Simulation summary

P3Pd3Sr2 (Immm) / r²SCAN / 44 component of the elastic stiffness tensor in Voigt notation: 47.1 GPa / 55 component of the elastic stiffness tensor in Voigt notation: 57.2 GPa / 66 component of the elastic stiffness tensor in Voigt notation: 45.0 GPa
CuTiV (P4/nmm) / r²SCAN / Ti 3d partial density of states at the Fermi level per eV per Ti atom: 0.92 / V 3d partial density of states at the Fermi level per eV per V atom: 0.95 / Cu 3d partial density of states at the Fermi level per eV per Cu atom: 0.076
CaSeO3 (Pnma) / r2SCAN+SOC / r2SCAN Eg w/ SOC: 4.65 eV
B2HfO6Sn (R-3) / r2SCAN shifted to the HSE06 gap / refractive index extrapolated to infinite wavelength: 1.99 / ion-clamped dielectric constant: 3.96 / real part of the complex refractive index at 589 nm: 2.04 / birefringence in the long-wavelength limit: 0.068 / double refraction for 589 nm light: 0.072 / Abbe value: 27